Within r2SCAN, Na<sub>2</sub>Zn<sub>2</sub>Si<sub>2</sub>O<sub>7</sub> (Ama2, orthorhombic) is found to have a conduction-band density-of-states effective mass of 0.46 m0, an effective density of states in the conduction band at 300 K of 7.7e+18 cm^-3, an energy of the next conduction band above the lowest one of 0.74 eV, an effective mass (holes) of 4.9 m0, a DOS effective mass m*<sub>DOS</sub> (holes) of 7.7 m0 and a valence band effective density of states N<sub>v</sub> at 300 K of 5.4e+20 cm^-3. SrAg2Ga2 (P4/nmm) was studied in r2SCAN, where its stiffness coefficient c<sub>11</sub> equals 92.1 GPa, its stiffness coefficient c<sub>12</sub> equals 31.1 GPa, its stiffness coefficient c<sub>13</sub> equals 57.9 GPa, its stiffness coefficient c<sub>33</sub> equals 83.1 GPa, its stiffness coefficient c<sub>44</sub> equals 26.4 GPa and its stiffness coefficient c<sub>66</sub> equals 17.7 GPa.